Calculated properties

When the band of the Ge-S stretch of SH bonded to Ge (2 modes per cell) at the reacting site after the step S-H* + Hf(NMe2)4 → S-Hf(NMe2)3* + HNMe2 on Ge(100)-(2×1), with one SH and one H on each dimer, and every SH on the same side of the row (1.3 nm² cell) is calculated with DFT-PBEsol (remark: the product may have lower forms), the mean length of the bonds involved in the stretch is 2.248 Å.

We ran LAK on r2SCAN geometries on an O atom (bonded to 2 Ga and 1 Zn; 3.43 Å from the defect) at interstitial H (charge +1; as a hydroxyl; nearest metals Ga at 2.5 Å, In at 2.5 Å, Ga at 2.8 Å, Zn at 2.9 Å and In at 2.9 Å) in amorphous 2:1:3 indium-gallium-zinc oxide (remark: such values missed their lab check; a learned potential made the glass; the sign means little, as η is near 1) and found that its ¹⁷O C_Q is -3.81 MHz.

When the reaction Ta-O + HBr → Ta-Br + H-O of one molecule with one Ta-O bond in amorphous Ta2O5 network (prior to the molecule's arrival, at one 2.01 Å Ta–O bond chosen for a low transition state, attacked Ta bonded to 5 O, leaving O bonded to 3 Ta at 100° and 141° to it) is calculated with r2SCAN+rVV10 (remark: a learned potential made the glass), the Bader atomic charge Q of the attacked tantalum centre is 2.91 e and the Bader charge q(O) of the leaving atom is -1.26 e.

We ran DFT-r2SCAN on an O atom (bonded to 1 In, 2 Ga and 1 Zn; to 1 In, 1 Ga and 1 Zn without the defect; 3.62 Å from the defect) at an O vacancy holding one H (charge -1; as H on metal; the missing O was bonded to 1 In, 1 Ga and 2 Zn; nearest metals Zn at 1.3 Å, Ga at 1.9 Å, Zn at 1.9 Å, In at 2.6 Å and Ga at 3.2 Å) in amorphous InGaZnO4 quenched at 3 K/ps (remark: such values missed their lab check; a learned potential made the glass; it may ionize in a larger cell; metals trap two of the electrons, and in HSE06 such forms are almost never as stable as charge +1) and found that its ¹⁷O C_Q is -2.63 MHz and its η (EFG) is 0.47.

When a primary knock-on sulfur atom in tungsten sulfide (WS2) (2H polytype, bonded to 3 W, 150-atom supercell at 0 K, r2SCAN+rVV10 lattice, recoil along [-0.11 -0.89 1 -0.55], 104° off a bond direction, passing 1.1 Å from the S atom 4.7 Å ahead) is calculated with r2SCAN molecular dynamics (remark: not checked against measurements; from the kinematics of one head-on collision with a free atom), the kinematic threshold energy E_th of incident Xe ions for any lasting lattice damage is 23.8 eV and the minimum incident electron energy to transfer the threshold displacement energy (any surviving defect) is 185 keV.

When bond scission (CH3)2NNH2* → CH3N(CH2)NH2* + H* on Mo(110) bearing 1.1 coadsorbed toluene per nm² (in-plane cell area 1.75 nm²) is calculated with rev-vdW-DF2 (remark: this method missed its lab check on clean surfaces' barriers; the clean surface's cell may differ in width), the transition-state destabilization relative to the clean surface, both energies referenced to the gas (positive = less stable) is 0.19 eV.

We ran DFT-r2SCAN on the Ti_{Hf}–P_{Si} complex in zircon-type HfSiO4 (charge -2, C1 symmetry, atom: the defect's P, with 3 O and 1 Si as neighbours) and found that its Einstein frequency along the stiffest axis (all other atoms fixed) is 685 1/cm, its ν̃_E (intermediate-stiffness axis, all other atoms fixed) is 652 1/cm and its single-atom vibrational frequency in the softest direction with all other atoms frozen is 572 1/cm.

When an O atom (bonded to 2 In and 2 Zn; 3.04 Å from the defect) at an O vacancy with one H 2.4 Å away (charge -1; as H on metal; the missing O was bonded to 2 In and 2 Zn; the metals nearest to the vacant site are In at 1.8 Å, Zn at 2.2 Å, In at 2.4 Å, Zn at 2.4 Å and Zn at 3.5 Å) in amorphous In-Zn-O with In:Zn = 1:2 is calculated with DFT-r2SCAN (remark: not checked against measurements; a learned potential made the glass; it may ionize in a larger cell; metals trap two of the electrons, and in HSE06 such forms are almost never as stable as charge +1; without the cell's charged background, about 0.2 eV higher per unit of positive charge; with the core hole its sign may differ), the O 1s binding energy shift without final-state effects, relative to the O average in the defect-free film is -0.23 eV and the initial-state contribution to the O 1s binding energy shift, referenced to the same atom with no defect present is -0.08 eV.